Calculations on K4InBr2Cl3 in C2/m, no. 12 with vdW-DF2 (remark: doubtful: it includes the strain energy of another functional's geometry) yield an alloy formation enthalpy from the I4/m parent compounds K4InBr5 and K4InCl5 of 5.768 meV atom⁻¹.